Task: estimate the HISS+SOC result for In₅NP₃As [Imm2].
Answer: computed direct gap Eg,dir 0.883 eV and directionally averaged hole effective mass (harmonic mean) 0.171 m_0